crystal, system, theory, remark, outward kinetic energy left to the CH3 once it has escaped (estimated after a recoil of 4.817 eV) [eV], outward kinetic energy left to the CH3 once it has escaped (estimated after a recoil of 6.59 eV) [eV]
α-cristobalite SiO2(101) with 4.9 Si-CH3 per nm², "recoil ejection of CH3 from the surface, kick along the outward normal to the group CH3 as a whole, which has 1 C-Si bond to the surface and whose C lies 0.70 Å below the highest atom, 1.63 nm² cell at 0 K", r²SCAN molecular dynamics, not checked against measurements, 0.03, 1.98